We ran r2SCAN on GaP:Ge (F-43m, [Ge] = 1.5×10²¹ cm⁻³, 6.25% of the P sublattice) (non-SOC calculation, ordered array of neutral impurities, host at its undoped r2SCAN lattice constants) (remark: not checked against measurements) and found that its energy of the conduction valley at L relative to the band edge (undoped host) is 0.186 eV, its change on doping in the energy of the conduction valley at L relative to the band edge is 0.008 eV, its energy of the conduction valley at Γ relative to the band edge (undoped host) is 0.485 eV and its change on doping in the energy of the conduction valley at Γ relative to the band edge is 0.077 eV.
When the Mg–C complex (Mg_B–C_B) in BN (boron nitride) (space group F-43m) (charge +1, spin 1/2, about Cs symmetry, nucleus: Mg with 4 N at 1.83 to 1.85 Å, part of the defect, 1.85 Å from the atom with the most spin) is calculated with DD-PBE0 on HSE06 geometries, the quadrupole coupling eQVzz/h of ²⁵Mg is 12.6 MHz and the net spin on the atom (in its Voronoi cell) is 0.028 electrons.
When a C atom (bonded to 2 O and C) of intact adsorbed acetic acid on a-Ta₂O₅ with OH coverage of 4.7 nm⁻² (adsorption density 0.79 nm⁻²) is calculated with r²SCAN ΔSCF on r²SCAN+rVV10 geometries (remark: not checked against measurements; one small patch, and a learned potential made the glass; the surface is metastable, as it has a lower form; at best metastable, as a reacted form is lower), the initial-state part of the C 1s shift (relative to C bonded to 2 O and C in gaseous AcOH) is 0.80 eV.
When substitutional Cu on the Ni sublattice at the Σ5 (310)/[001] STGB in fluorite NiSi₂ (areal solute density 1/0.92 nm⁻²) is calculated with r2SCAN (remark: not checked against measurements), the segregation energy from a substitutional site in bulk NiSi2 (negative if bound) (most stable site) is -1.45 eV.